Formula & System & Functional & Remark & Initial-state Hf 4f BE shift vs. pristine bulk (one atom, 2.8 Å from defect center) [eV] & Average change in hafnium 4f binding energy from its perfect-crystal value for 2 atoms 3.0 Å from the defect center (initial-state approximation) [eV] & Initial-state Hf 4f BE shift vs. pristine bulk (one atom, 4.1 Å from defect center) [eV] & Initial-state Hf 4f BE shift vs. pristine bulk (one atom, 4.3 Å from defect center) [eV] \\
\hline
monoclinic HfO2 & Sn_Hf–Li_i, in the q = -1 charge state & r²SCAN & such values missed their lab check, which had only other elements & -0.27 & -0.29 & -0.09 & -0.31 \\